Formula	Space group	Functional	Random-phase-approximation (RPA) formation energy [eV/atom]	RPA atomization energy per atom [eV/atom]
BaYPd2	Pmmn	the RPA on formation and cohesion (on PBEsol's orbitals)	-0.70	3.91